Calculated properties

* amorphous InGaO_x (In/Ga = 2/1), In atom (bonded to 6 O at 2.08 to 2.45 Å), no defects, quench #7: HSE06 on r2SCAN geometries (remark: such values missed their lab check, which had only other elements; a learned potential made the glass) ¹¹⁵In nuclear quadrupole coupling constant (C_Q) 181 MHz
* amorphous In-Ga oxide (In:Ga = 1:2), In atom (bonded to 5 O; 3.69 Å from the defect) at interstitial H (charge +1; as a hydroxyl; nearest metals Ga at 2.4 Å, Ga at 2.5 Å, In at 3.0 Å, Ga at 3.2 Å and Ga at 3.3 Å): HSE06 on r2SCAN geometries (remark: such values missed their lab check, which had only other elements; a learned potential made the glass; includes a lasting rearrangement of the glass) ¹¹⁵In nuclear quadrupole coupling constant (C_Q) -218 MHz
* amorphous InZnO_x (In/Zn = 5/1), In atom (neighbours O at 2.18, 2.20, 2.22, 2.26 and 2.32 Å; H at 1.78 Å; nearest metal In at 3.08 Å; 1.78 Å from the defect) at interstitial H (charge -1; as H on metal; nearest metals In at 1.8 Å, In at 2.3 Å, In at 2.5 Å, In at 3.1 Å and In at 3.1 Å): LAK on r2SCAN geometries (remark: such values missed their lab check, which had only other elements; a learned potential made the glass; usually not the lowest form at this charge; includes a lasting rearrangement of the glass) ¹¹⁵In nuclear quadrupole coupling constant (C_Q) -268 MHz, EFG asymmetry parameter η 0.70
* amorphous In-Zn oxide (In:Zn = 1:2), In atom (bonded to 5 O and 1 H; to 5 O without the defect; 1.96 Å from the defect) at interstitial H (charge -1; as H on metal; nearest metals Zn at 1.8 Å, In at 2.0 Å, Zn at 2.8 Å, Zn at 3.0 Å and In at 3.0 Å): r2SCAN (remark: such values missed their lab check, which had only other elements; a learned potential made the glass; usually not the lowest form at this charge) ¹¹⁵In nuclear quadrupole coupling constant (C_Q) -123 MHz, EFG asymmetry parameter η 0.86
* In2O3 in the amorphous phase, In atom (bonded to 5 O; 3.11 Å from the defect) at an O vacancy holding one H (charge +1; as H on metal; the missing O was bonded to 3 In; nearest metals In at 2.1 Å, In at 2.2 Å, In at 2.3 Å, In at 3.1 Å and In at 3.2 Å): HSE06 on r2SCAN geometries (remark: such values missed their lab check, which had only other elements; a learned potential made the glass) ¹¹⁵In nuclear quadrupole coupling constant (C_Q) -291 MHz
* amorphous phase of In-Ga-Zn-O with 2:1:3 cation stoichiometry, In atom (bonded to 5 O; 3.68 Å from the defect) at interstitial H (charge -1; as a hydroxyl; nearest metals Zn at 2.5 Å, Zn at 2.5 Å, In at 2.7 Å, Ga at 2.7 Å and Zn at 3.2 Å): HSE06 on r2SCAN geometries (remark: such values missed their lab check, which had only other elements; a learned potential made the glass; it may ionize in a larger cell; metals trap two of the electrons, and in HSE06 such forms are almost never as stable as charge +1) ¹¹⁵In nuclear quadrupole coupling constant (C_Q) -157 MHz
* amorphous phase of In-Ga-Zn-O with 3:2:1 cation stoichiometry, In atom (bonded to 6 O at 2.14 to 2.34 Å), no defects, quench #6: HSE06 on r2SCAN geometries (remark: such values missed their lab check, which had only other elements; a learned potential made the glass) ¹¹⁵In nuclear quadrupole coupling constant (C_Q) 151 MHz
* amorphous InGaO_x (In/Ga = 1/1), In atom (bonded to 6 O; 3.64 Å from the defect) at an O vacancy with one H 3.2 Å away (charge -1; as H on metal; the missing O was bonded to 1 In and 2 Ga; the metals nearest to the vacant site are In at 1.7 Å, Ga at 1.7 Å, Ga at 2.2 Å, Ga at 2.6 Å and Ga at 3.5 Å): LAK on r2SCAN geometries (remark: such values missed their lab check, which had only other elements; a learned potential made the glass; metals trap two of the electrons, and in HSE06 such forms are almost never as stable as charge +1; includes a lasting rearrangement of the glass) ¹¹⁵In nuclear quadrupole coupling constant (C_Q) 304 MHz
* amorphous phase of In-Ga-Zn-O with 10:1:1 cation stoichiometry, In atom (bonded to 6 O at 2.13 to 2.24 Å), no defects, quench #5: r2SCAN (remark: such values missed their lab check, which had only other elements; a learned potential made the glass) ¹¹⁵In nuclear quadrupole coupling constant (C_Q) 97 MHz, EFG asymmetry parameter η 0.76
* amorphous In-Ga-Zn oxide (In:Ga:Zn = 3:1:2), In atom (bonded to 5 O; to 6 O without the defect; 2.59 Å from the defect) at an O vacancy (charge +2; the missing O was bonded to 2 In, 1 Ga and 1 Zn; nearest metals In at 1.9 Å, Ga at 2.0 Å, In at 2.6 Å, In at 2.9 Å and Zn at 3.2 Å): HSE06 on r2SCAN geometries (remark: such values missed their lab check, which had only other elements; a learned potential made the glass; includes a lasting rearrangement of the glass) ¹¹⁵In nuclear quadrupole coupling constant (C_Q) -289 MHz
* amorphous In-Zn oxide (In:Zn = 2:1), In atom (bonded to 6 O; 2.68 Å from the defect) at an O vacancy holding two H (charge +2; as one H on metal and a hydroxyl; the missing O was bonded to 4 In; nearest metals In at 1.9 Å, In at 2.4 Å, In at 2.5 Å, In at 2.9 Å and Zn at 3.5 Å): r2SCAN (remark: such values missed their lab check, which had only other elements; a learned potential made the glass) ¹¹⁵In nuclear quadrupole coupling constant (C_Q) 301 MHz, EFG asymmetry parameter η 0.45
* amorphous phase of In-Ga-Zn-O with 3:1:1 cation stoichiometry, In atom (bonded to 5 O; 3.87 Å from the defect) at interstitial H (charge -1; as H on metal; nearest metals In at 1.9 Å, In at 2.0 Å, Zn at 2.7 Å, Ga at 2.9 Å and In at 3.4 Å): LAK on r2SCAN geometries (remark: such values missed their lab check, which had only other elements; a learned potential made the glass; usually not the lowest form at this charge) ¹¹⁵In nuclear quadrupole coupling constant (C_Q) 248 MHz
* amorphous In-Ga-Zn oxide (In:Ga:Zn = 5:1:3), In atom (with a share of the trapped electrons; neighbours O at 2.15, 2.26, 2.27, 2.31 and 2.49 Å; nearest metal Zn at 2.87 Å; 2.91 Å from the defect) at interstitial H (charge -1; as a hydroxyl; nearest metals Zn at 2.3 Å, Zn at 2.4 Å, In at 2.5 Å, Zn at 2.7 Å and Ga at 2.8 Å): LAK on r2SCAN geometries (remark: such values missed their lab check, which had only other elements; a learned potential made the glass; the structure isn't a minimum in HSE06; it may ionize in a larger cell; metals trap two of the electrons, and in HSE06 such forms are almost never as stable as charge +1; includes a lasting rearrangement of the glass; the sign means little, as η is near 1) ¹¹⁵In nuclear quadrupole coupling constant (C_Q) -247 MHz, EFG asymmetry parameter η 0.94
* amorphous phase of In-Ga-Zn-O with 5:1:6 cation stoichiometry, In atom (bonded to 5 O; 3.51 Å from the defect) at interstitial H (charge -1; as a hydroxyl; nearest metals Zn at 2.5 Å, Zn at 2.6 Å, Ga at 2.7 Å, In at 2.7 Å and In at 2.8 Å): HSE06 on r2SCAN geometries (remark: such values missed their lab check, which had only other elements; a learned potential made the glass; it may ionize in a larger cell; metals trap two of the electrons, and in HSE06 such forms are almost never as stable as charge +1; includes a lasting rearrangement of the glass) ¹¹⁵In nuclear quadrupole coupling constant (C_Q) 235 MHz
* amorphous phase of In-Ga-Zn-O with 2:3:1 cation stoichiometry, In atom (bonded to 6 O; to 5 O without the defect; 2.89 Å from the defect) at interstitial H (charge -1; as a hydroxyl; nearest metals Ga at 2.3 Å, In at 2.8 Å, In at 2.8 Å, In at 2.9 Å and Ga at 2.9 Å): r2SCAN (remark: such values missed their lab check, which had only other elements; a learned potential made the glass; metals trap two of the electrons, and in HSE06 such forms are almost never as stable as charge +1; includes a lasting rearrangement of the glass) ¹¹⁵In nuclear quadrupole coupling constant (C_Q) 279 MHz, EFG asymmetry parameter η 0.74
* amorphous InZnO_x (In/Zn = 1/1), In atom (bonded to 5 O at 2.08 to 2.34 Å), no defects, quench #7: r2SCAN (remark: such values missed their lab check, which had only other elements; a learned potential made the glass) ¹¹⁵In nuclear quadrupole coupling constant (C_Q) -176 MHz, EFG asymmetry parameter η 0.39
* amorphous phase of In-Ga-Zn-O with 4:2:3 cation stoichiometry, In atom (neighbours O at 2.10, 2.13, 2.15, 2.15 and 2.20 Å; nearest metal Zn at 3.24 Å; 2.14 Å from the defect) at an O vacancy (charge +2; the missing O was bonded to 2 In, 1 Ga and 1 Zn; nearest metals In at 2.1 Å, Zn at 2.3 Å, Ga at 2.5 Å, In at 2.7 Å and In at 3.4 Å): r2SCAN (remark: such values missed their lab check, which had only other elements; a learned potential made the glass) ¹¹⁵In nuclear quadrupole coupling constant (C_Q) 239 MHz, EFG asymmetry parameter η 0.19
* amorphous InGaZnO4 quenched at 3 K/ps, In atom (neighbours O at 2.02, 2.02, 2.07 and 2.16 Å; nearest metal Ga at 2.99 Å; 2.36 Å from the defect) at an O vacancy (charge +2; the missing O was bonded to 2 In, 1 Ga and 1 Zn; nearest metals Zn at 2.3 Å, Ga at 2.3 Å, In at 2.4 Å, In at 2.4 Å and Zn at 3.7 Å): LAK on r2SCAN geometries (remark: such values missed their lab check, which had only other elements; a learned potential made the glass) ¹¹⁵In nuclear quadrupole coupling constant (C_Q) 435 MHz, EFG asymmetry parameter η 0.26
* amorphous phase of In-Ga-Zn-O with 1:1:2 cation stoichiometry, In atom (bonded to 5 O and 1 H; to 6 O without the defect; 2.40 Å from the defect) at an O vacancy holding one H (charge +1; as H on metal; the missing O was bonded to 2 In and 2 Zn; nearest metals Zn at 1.7 Å, In at 2.2 Å, In at 2.5 Å, Zn at 2.7 Å and Ga at 3.2 Å): r2SCAN (remark: such values missed their lab check, which had only other elements; a learned potential made the glass) ¹¹⁵In nuclear quadrupole coupling constant (C_Q) 159 MHz, EFG asymmetry parameter η 0.47
* amorphous phase of In-Ga-Zn-O with 1:4:1 cation stoichiometry, In atom (bonded to 6 O at 2.04 to 2.35 Å), no defects, quench #6: HSE06 on r2SCAN geometries (remark: such values missed their lab check, which had only other elements; a learned potential made the glass; the sign means little, as η is near 1) ¹¹⁵In nuclear quadrupole coupling constant (C_Q) -175 MHz
* amorphous phase of In-Ga-Zn-O with 2:1:1 cation stoichiometry, In atom (bonded to 6 O; 3.57 Å from the defect) at interstitial H (charge -1; as H on metal; nearest metals Ga at 1.6 Å, In at 2.6 Å, Ga at 2.7 Å, Zn at 2.7 Å and Ga at 2.8 Å): r2SCAN (remark: such values missed their lab check, which had only other elements; a learned potential made the glass; usually not the lowest form at this charge) ¹¹⁵In nuclear quadrupole coupling constant (C_Q) 169 MHz, EFG asymmetry parameter η 0.23